monoclinic Cu<sub>12</sub>Ge<sub>5</sub>PbS<sub>24</sub>Zn<sub>6</sub> (C2, No. 5), gap: own, wavelength: 589, thickness: 500
functional: r2SCAN with independent particles and r2SCANh's gap, at long wavelengths
n(0) (IPA): 2.90
long-wavelength birefringence in the independent-particle approximation: 0.011

hexagonal C<sub>3</sub>Cr<sub>4</sub>N (P-6m2, No. 187), dilute limit of Cu doping
functional: r²SCAN
ΔH<sub>sol</sub>(Cu): 3.69 eV
solution energy of Cu at the solubility limit: 3.69 eV
misfit volume of Cu: 2.2 Å3
excess of the dissolution enthalpy at saturation over its element-referenced value: 0.00 eV

orthorhombic VW(101) (Cmmm, No. 65)
functional: r²SCAN
γ<sub>surf</sub>: 3.5 J/m2

tetragonal N<sub>36</sub>PtTi<sub>35</sub> (P4/mmm, No. 123), neutral nitrogen vacancy
functional: r²SCAN
vacancy-induced change in total magnetic moment: 0.00 μ_B

trigonal N<sub>3</sub>SrZr<sub>2</sub>(0001) (P-3m1, No. 164)
functional: r²SCAN
γ<sub>surf</sub>: 1.2 J/m2

Zr2TaW2C5 (P3m1)
functional: r²SCAN
volume per atom: 11 Å3/atom

Bi2Se2S (R-3m)
functional: r2SCAN+D4
enthalpy of formation: -0.4 eV per atom

monoclinic Cs<sub>2</sub>SnTe<sub>4</sub> (C2/c, No. 15)
functional: r2SCAN+rVV10
calculated E<sub>g</sub> (direct): 1.34 eV

orthorhombic O<sub>4</sub>PbSn(110) (Pbcn, No. 60), on: anion
functional: r²SCAN
anion-site hydrogen adsorption energy ΔE<sub>ads</sub>: -2.02 eV

tetragonal Cd<sub>2</sub>Cu<sub>4</sub>Ga<sub>4</sub>NaZn(221) (P4/mbm, No. 127)
functional: r²SCAN
γ<sub>surf</sub>: 0.9 J/m2

Ni2RuWRe2O11F (Amm2)
functional: r²SCAN
remark: the magnetic order is undecided
maximum local moment m<sub>max</sub>: 1.58 μ_B
magnetization: 0.18 T
absolute value of the spin polarization at E<sub>F</sub>: 100 %
energy of the lowest non-ferromagnetic order relative to the ferromagnetic state: 4 meV per magnetic atom

hexagonal GaNi<sub>3</sub>Sb (P-6m2, No. 187)
functional: r²SCAN
incompressibility: 159 GPa